DFT results

L12 TiZn3 in Pm-3m, (111) surface, 4.5 Å film
functional: PBEsol
specific surface energy: 1.45 J/m^2

TiVMnFe(110) slab in #99, 4.1 Å film
functional: AM05
remark: doubtful: it includes the strain energy of another functional's geometry
specific surface energy: 3.07 J/m^2

SrSnP, (001) slab, about 9 Å thick (on the ordered crystal's own axes), with In for the outermost Sn
functional: HSEsol
computed minimum direct band gap: 1.137 eV

ordered Ge₁.₅Si₁.₅N₄ in #6, point defect In_Si (site 2 of 3), 1 in 6
functional: PBEsol
remark: doubtful: the moment doesn't fit the electron count, so bands are partly filled on this k-mesh
total spin moment per cell: 0.668 Bohr magnetons
maximum atom-resolved spin moment: 0.139 Bohr magnetons

RhO₂ (rhodium dioxide) in #136, (100)-oriented surface, 4.5 Å film
functional: PBEsol
specific surface energy: 1.68 J/m^2

Hf₃SnSe₂S₆, point defect Se_S (q = 0) (next to 2 Hf and 1 Sn) in a sheet, 36-atom cell, from the pure elements
functional: PBEsol
formation energy: 0.32 eV

AgCuS in Cmcm, (010) surface, 10.1 Å film
functional: vdW-DF-cx
remark: doubtful: it includes the strain energy of another functional's geometry
specific surface energy: 0.67 J/m^2

Mg₃SeO₆ in #148
functional: MACE-MPA-0 (machine-learned potential)
formation enthalpy: -2.09 eV atom⁻¹